Simulation summary

titanium disilicide in C2/c, Nb(Ti) defect, 1 in 10
functional: HSE
remark: doubtful: it includes the strain energy of another functional's geometry
substitution energy: 0.31 eV